Computed values

1. orthorhombic IrCoCu2Al4 (Cmm2), neutral point defect v(Al) (site 3 of 3), 32-atom cell: r²SCAN density of states within about 0.4 eV of the Fermi level 0.257 states/eV per atom
2. rhombohedral Li2MnTa3O8 (R3m): r²SCAN density of states within about 0.4 eV of the Fermi level 0.275 states/eV per atom, spin polarisation near the Fermi level 7.74 %, largest spin moment on one atom 4.319 μB
3. monoclinic Hf2N2O(100) (C2/m), 11.1 Å film: optB88-vdW ionization energy 4.78 eV
4. WSi2, (001) film, about 8 Å thick: GGA-PBEsol density of states within about 0.2 eV of the Fermi level 0.585 states/eV per atom